Computed values

Crystal; Space group; Case; Functional; Remark; Average of the two in-plane principal stresses (tension taken as positive) [GPa]
NaCuO; I4/mmm; -1.2% biaxial strain in the (001) plane; DFT (PBE); doubtful; -1.444
niobium pentoxide (Nb₂O₅); #59; (001) biaxial strain, ε∥ = +2.4%, ε⊥ = 0; DFT (PBE); -; 9.622
tungsten trisulfide (WS₃); #221; +4.5% (001) biaxial strain; optB88-vdW; -; 8.004
lanthanum lutetium oxide (LaLuO₃); #156; +1.6% (0001) biaxial strain; DFT (PBEsol); -; 4.182
vanadium platinum silicide (V₆PtSi); #200; -2.25% (001) biaxial strain; DFT (PBE); -; -9.737
SrHfSb2Te2; P4mm; -2.25% biaxial strain in the (100) plane; DFT (PBE); -; -1.842
orthorhombic La-123; -; +3% (001) biaxial strain; DFT (PBEsol); -; 7.091
strontium zirconium titanium oxide (Sr₃ZrTi₂O₉); #123; +3% (001) biaxial strain; DFT (PBE); -; 8.983